Mg substituting for Ga (site 3 of 3) in trigonal ordered In0.25Ga0.75As0.5Sb0.5 in P3m1, trigonal (1-in-12 doping, with +1.6% equibiaxial strain parallel to (0001)) was studied in DFT-PBE (remark: doubtful), where its substitution energy E_sub equals -0.37 eV.